Calculated properties

When Ru2Mo in Cmcm is calculated with r2SCAN meta-GGA, the formation energy per atom is 0.0 eV/atom.
We ran r2SCAN meta-GGA on Cr4MnZnS8 in F-43m and found that its formation energy per atom is -1.1 eV/atom.